{"compound": "BiNiO(AsO₄)", "space_group": "P1̄", "method": "r2SCAN+U", "distance to the next valence band of its spin [eV]": 0.05}
{"compound": "Ag₇Zn₂Ga₂", "space_group": "Imm2", "method": "r²SCAN", "volume [Å³ per atom]": 16.7}